crystal	space group	method	ΔE_f [eV per atom]
SrCu3Se3	P63/m	r²SCAN	-0.74
C12H7CeN2O7	Cc	r²SCAN+rVV10	-0.74
Zn8O14B3H3	R32	r²SCAN	-1.79
LaAu3Si	I4mm	r²SCAN	-0.68